Q: What does rev-vdW-DF2//r²SCAN+rVV10 give for the reaction O-H* + Sn(OMe)4 → O-Sn(OMe)3* + MeOH (first ligand exchange) on hydroxyl-covered β-Ga2O3(010) surface bearing 5.8 terminal and 5.8 bridging OH groups nm⁻² (1.37 nm² cell) (remark: not checked against measurements)?
A: The overall reaction energy, from separated reactants to separated products is -0.65 eV, the E(separated products, best site found) − E(separated reactants) is -2.43 eV, the reaction energy from separated reactants to adsorbed products, before desorption is -1.92 eV and the desorption energy of the gaseous product is 1.27 eV.

Task: estimate the ωB97M-V/C-PCM//B3LYP-D4 result for the aqueous cleavage of the Ge-Ge bond of GeH2(GeH3)-GeH3 (a cluster model of germanium) by HF2⁻ (2 further explicit waters, etchant at 1 mol/L, direct path with no adduct) (remark: this method missed its lab check).
Answer: reactant-complex free energy at 25 °C, referenced to the free reactants 38.4 kJ/mol, Gibbs energy of the transition state relative to the separated reactants (2 Ge-F bonds form, Ge-Ge breaks and H transfer, 25 °C) 152.9 kJ/mol and G(product complex) − G(separated reactants) at 25 °C 39.6 kJ/mol

Task: estimate the rev-vdW-DF2 result for bond scission in Ru(CO)5* to give Ru(CO)4* and CO* on Ru(0001) with a pre-existing NH adlayer of density 7.5 nm⁻² (1.59 nm² cell) (remark: the layer has a lower arrangement that the search missed).
Answer: transition-state Ru–O bond length for the bond being broken 2.87 Å, TS imaginary mode frequency with a frozen slab (absolute value) 49 1/cm, net Bader charge of the adsorbate at the transition state -1.42 e and ZPE correction to Ea,fwd -0.01 eV

Task: estimate the optB88-vdW//rev-vdW-DF2 result for the reaction 1/4 ZrSi2(s) + SiH3Cl(g) → 3/2 Si(s) + 1/4 ZrCl4(g) + 3/2 H2(g) (remark: this method missed its lab check, putting depositions too far uphill).
Answer: reaction energy without zero-point or thermal corrections -0.42 eV, reaction free energy at 200 °C with each gas at 1 bar -0.78 eV, reaction free energy at 300 °C with each gas at 1 bar -0.84 eV and reaction free energy at 400 °C with each gas at 1 bar -0.91 eV

Task: estimate the RPBE result for interstitial B at the Σ9 (221)[1-10] symmetric tilt grain boundary in CsCl-type RuAl (one solute atom per 0.80 nm²) (remark: not checked against measurements; the fracture surfaces are metastable).
Answer: change in Griffith work of interfacial separation per solute atom (Rice-Wang, negative if embrittling), solute kept at the site where cleavage finds it -0.21 eV

Task: estimate the r²SCAN+rVV10 result for a Ta atom (bonded to 5 Cl, and to N of the surface) of intact adsorbed TaCl5 on Si(100)-(2×1), with one NH2 and one H on each dimer, and every NH2 on the same side of the row (coverage 0.85 per nm²).
Answer: minimum bond distance r_min(Ta–Cl) 2.28 Å, length of the longest tantalum–chlorine bond 2.35 Å, interatomic distance of the Ta-N bond (adsorbate to substrate) 2.27 Å and height above the topmost non-hydrogen atom of the adsorbate-free surface 2.0 Å

Q: What does HSE06 hybrid DFT give for O-site N complexed with Zr-site Y (N_O–Y_Zr) in m-zirconium(IV) oxide (charge +3, spin 1/2, on the O site with 3 Zr at a mean 2.09 Å, about C1 symmetry, nucleus: Zr with 7 O at 2.02 to 2.31 Å and 1 N at 2.62 Å, 2.62 Å from the atom with the most spin) (remark: the isotropic part is numerically unsure by about 3 MHz; the isotropic part lacks core polarization)?
A: The ⁹¹Zr principal hyperfine coupling constant of smallest magnitude is -8.20 MHz, the intermediate-magnitude principal value of the ⁹¹Zr hyperfine tensor is -9.47 MHz and the ⁹¹Zr hyperfine interaction tensor eigenvalue of greatest magnitude is -12.0 MHz.

Q: What does r2SCAN meta-GGA give for silicon(IV) oxide (SiO2) in P4_12_12, no. 92 (α-cristobalite structure, in tension along [001], other stresses relaxed) (remark: past the first instability in r2SCAN)?
A: The shortest interatomic distance d(Si–O) at the highest stress for pairs that were neighbours before straining is 1.73 Å and the length of the longest original Si–O bond at the stress maximum is 1.76 Å.

Q: What does r²SCAN+rVV10 give for a free-standing (010) film of 6 cation layers cut from polar orthorhombic (Pca21) HfO2 (polar axis c, 2×1 cell, bare, doped with 2 Al for Hf and 1 O vacancy per 53 Å² cell, dopants in the middle layers) (remark: not checked against measurements; the doped film is only metastable)?
A: The ECN_av(Al) is 4.7, the average bond length around aluminum is 1.853 Å, the average q_Bader(Al) is 2.50 e, the minimum distance between aluminum atoms is 3.37 Å, the separation of the closest Al–V_O pair is 2.12 Å and the average change in bond vectors far from the dopants is 0.09 Å.

Task: estimate the rev-vdW-DF2 with HSE06 band edges result for Al-site Ru (Ru_Al) in GaAl3P4 (gallium aluminum phosphide) in P-43m, no. 215 (an ordered alloy, with the pure elements as reservoirs) (remark: not checked against measurements).
Answer: formation energy (EF = Eg/2) 2.71 eV and defect charge state q (EF at midgap) 1 e

Q: What does B3LYP-D4/C-PCM give for the first intermediate in the cleavage of the Si–Ge bond of the SiGe cluster model SiH(GeH3)(OH)-GeH3 by NH2O⁻ in water (3 further explicit waters, etchant at 1 mol/L, associative path; at this point: adduct)?
A: The Si–Ge distance to the leaving group is 2.410 Å.

Task: estimate the r²SCAN+rVV10 result for a C atom (bonded to 3 H and C; 2.6 Å above the adsorbate-free surface's top heavy atom; one of 2 alike) of intact adsorbed AlEt3 on β-phase Si3N4(0001) with F and NH densities of 6.0 and 6.0 per nm² (coverage 0.67 per nm²) (remark: at best metastable, as a reacted form is lower).
Answer: C-H bond distance 1.09 Å and bond length d(C-C) 1.53 Å

Q: What does r²SCAN molecular dynamics give for the recoil ejection of ZnBr from the surface of Br-for-OH exchanged (6.9 nm⁻²) reconstructed amorphous InGaZnO4 with OH (kick along the outward normal to the group ZnBr as a whole with ligands that it shared with its neighbours, which has 2 Zn-O, 1 Zn-Br, 1 Br-In and 1 Br-Zn bonds to the surface and whose Zn lies 1.66 Å below the highest atom, 1.16 nm² cell at 0 K) (remark: not checked against measurements; a learned potential made the glass)?
A: The estimated final outward KE of escaped ZnBr2 following a recoil of 5.531 eV is 1.23 eV and the estimated final outward KE of escaped ZnBr2 following a recoil of 9.218 eV is 3.89 eV.

Task: estimate the harmonic transition-state theory on RPBE//rev-vdW-DF2 result for the dissociation SiH3Cl* → SiH3* + Cl* on the mixed Ru/Si-terminated RuSi(110) surface (CsCl structure) precovered with 6.2 CO per nm² (0.97 nm² cell) (remark: the surface itself rearranges).
Answer: base-10 logarithm of the per-site reverse rate constant in s⁻¹ at 300 °C and unit coverages 4.8

Task: estimate the HSE06 hybrid DFT result for O-site N complexed with the Cu interstitial (N_O–Cu_i) in sapphire (aluminum(III) oxide) (charge +2, spin 1, about C1 symmetry, nucleus: Cu with 5 O at 1.93 to 2.01 Å, 1 N at 1.94 Å and 2 Al at 2.26 to 2.28 Å, part of the defect and with the most spin) (remark: not checked against measurements).
Answer: ⁶³Cu quadrupole coupling constant CQ 68.1 MHz and nuclear quadrupole coupling asymmetry η 0.06

Task: estimate the LAK on r²SCAN geometries result for As-doped Si3Ge (P-4m2, 1.04% of Si sites substituted, 3.8×10²⁰ cm⁻³) (ordered alloy, periodic array of neutral dopants, site beside 2 Si and 2 Ge, at the undoped r2SCAN lattice, site symmetry mm2, no spin-orbit coupling) (remark: not checked against measurements; another form is close in energy, and other methods may prefer it).
Answer: number of delocalised electrons contributed per dopant 1